Calculations on rhombohedral HfSn$_2$SiO$_6$ [R3] (-3% (0001) biaxial strain) with rVV10 yield a ΔE vs. the undeformed cell of 21.49 meV atom⁻¹ and a half-trace of the in-plane stress tensor (compression negative) of -7.523 GPa.